Relaxed structures from a DFT study of MoH2Cp2 adsorbed on Mo(110) precovered with 11.4 NH per nm²

They can include metastable forms and reference structures, such as a clean host or a free molecule. Learned potentials proposed many of the starting structures, and made any amorphous part.

A slab (C10H32Mo101N20), relaxed in rev-vdW-DF2 with the first 50 atoms held:
163
Lattice="13.6343 0 0 -4.5448 12.8545 0 0 0 27.5" pbc="T T F"
Mo 0 0 6
Mo 2.727 0 6
Mo 5.454 0 6
Mo 8.181 0 6
Mo 10.907 0 6
Mo -0.909 2.571 6
Mo 1.818 2.571 6
Mo 4.545 2.571 6
Mo 7.272 2.571 6
Mo 9.998 2.571 6
Mo -1.818 5.142 6
Mo 0.909 5.142 6
Mo 3.636 5.142 6
Mo 6.363 5.142 6
Mo 9.089 5.142 6
Mo -2.727 7.713 6
Mo 0 7.713 6
Mo 2.727 7.713 6
Mo 5.454 7.713 6
Mo 8.181 7.713 6
Mo -3.636 10.284 6
Mo -0.909 10.284 6
Mo 1.818 10.284 6
Mo 4.545 10.284 6
Mo 7.272 10.284 6
Mo 0.909 1.286 8.226
Mo 3.636 1.286 8.226
Mo 6.363 1.286 8.226
Mo 9.089 1.286 8.226
Mo 11.816 1.286 8.226
Mo 0 3.856 8.226
Mo 2.727 3.856 8.226
Mo 5.454 3.856 8.226
Mo 8.181 3.856 8.226
Mo 10.907 3.856 8.226
Mo -0.909 6.427 8.226
Mo 1.818 6.427 8.226
Mo 4.545 6.427 8.226
Mo 7.272 6.427 8.226
Mo 9.999 6.427 8.226
Mo -1.818 8.998 8.226
Mo 0.909 8.998 8.226
Mo 3.636 8.998 8.226
Mo 6.363 8.998 8.226
Mo 9.089 8.998 8.226
Mo -2.727 11.569 8.226
Mo 0 11.569 8.226
Mo 2.727 11.569 8.226
Mo 5.454 11.569 8.226
Mo 8.181 11.569 8.226
Mo 1.88 2.595 10.406
Mo 4.623 2.561 10.421
Mo 0.921 5.144 10.44
Mo 3.668 5.142 10.432
Mo 6.4 5.122 10.433
Mo -0.022 7.701 10.438
Mo 7.254 10.269 10.409
Mo 9.99 10.279 10.438
Mo -4.529 12.823 10.416
Mo -0.876 2.542 10.468
Mo 7.35 2.52 10.476
Mo 10.043 2.54 10.468
Mo -1.799 5.137 10.452
Mo 9.124 5.124 10.452
Mo 2.72 7.708 10.458
Mo 5.454 7.711 10.456
Mo 8.182 7.71 10.457
Mo 10.896 7.714 10.455
Mo -0.931 10.275 10.462
Mo 1.798 10.282 10.454
Mo 4.524 10.294 10.467
Mo -1.796 12.838 10.476
Mo 0.97 12.82 10.484
Mo 3.693 12.805 10.491
Mo 6.389 12.808 10.488
Mo 12.104 1.263 12.626
Mo 1.215 1.458 12.627
Mo 3.933 1.319 12.667
Mo 2.897 3.84 12.721
Mo 5.635 3.759 12.715
Mo 8.355 3.779 12.72
Mo 11.072 3.826 12.732
Mo 0.142 3.88 12.74
Mo 1.848 6.348 12.735
Mo 4.577 6.305 12.713
Mo 7.295 6.305 12.689
Mo -0.887 6.413 12.741
Mo 10.035 6.38 12.73
Mo 0.818 8.889 12.707
Mo 3.526 8.869 12.66
Mo 6.207 8.909 12.652
Mo 8.929 8.934 12.681
Mo 8.071 11.382 12.694
Mo -0.026 11.475 12.707
Mo -2.829 11.72 12.705
Mo 6.721 1.134 12.814
Mo 9.358 1.2 12.816
Mo -1.943 9.02 12.754
Mo 2.747 11.378 12.828
Mo 5.476 11.472 12.819
N -0.003 0.096 13.624
N 2.492 0.481 13.842
N 5.154 0.292 13.879
N 12.378 2.85 13.945
N 8.611 5.444 13.948
N 2.145 8.005 13.946
N 4.845 8.004 13.908
N 7.536 7.986 13.86
N 1.216 10.495 13.944
N -1.592 10.69 13.947
N 6.95 2.845 13.957
N 4.212 2.908 13.958
N 9.689 2.891 13.964
N 1.474 2.99 13.975
N 5.895 5.416 13.952
N 0.427 5.513 13.993
N 3.174 5.463 13.982
N 11.338 5.482 13.978
N -0.617 8.077 13.972
N 10.257 8.109 13.958
H 3.554 10.785 14.459
H 9.721 0.707 14.626
H 0.066 0.13 14.652
C 7.144 11.713 14.812
H 5.057 0.197 14.89
H 2.498 0.438 14.869
H 4.936 7.921 14.925
H 7.588 7.917 14.88
H 12.451 2.819 14.968
H 1.553 2.934 14.997
H 4.246 2.884 14.984
H 7.058 2.928 14.971
H 9.759 2.896 14.986
H 3.228 5.421 15.007
H 5.941 5.385 14.979
H 8.646 5.413 14.975
H 11.397 5.447 15.003
H 0.493 5.474 15.016
H -0.531 8.021 14.994
H 2.245 7.97 14.967
H 10.303 8.014 14.979
H 1.265 10.36 14.956
H -1.457 10.665 14.967
H 7.262 12.788 14.967
Mo 3.888 12.44 15.108
C 5.811 11.187 15.174
C 8.137 10.779 15.31
H 9.201 10.983 15.416
H 5.479 12.075 15.885
H 6.088 1.504 16.007
C 6.075 9.993 15.961
C 7.441 9.787 16.059
C 6.808 0.806 16.422
H 5.304 9.383 16.433
H 1.16 11.712 16.365
H 7.92 8.98 16.618
C 2.074 12.258 16.585
C 8.095 1.139 16.911
H 8.542 2.132 16.919
C 3.25 11.712 17.195
C 4.159 12.801 17.399
H 3.395 10.685 17.518
H 5.136 12.735 17.876
